{"compound": "orthorhombic Ba4 Ge1 In2 Mg2 Si3", "space_group": "Fmm2", "method": "DFT-PBEsol", "longest distance from Ba to its first shell of neighbours [Å]": 3.651}
{"compound": "orthorhombic BST50", "space_group": "Imm2", "method": "DFT-PBEsol", "longest distance from Ba to its first shell of neighbours [Å]": 2.859}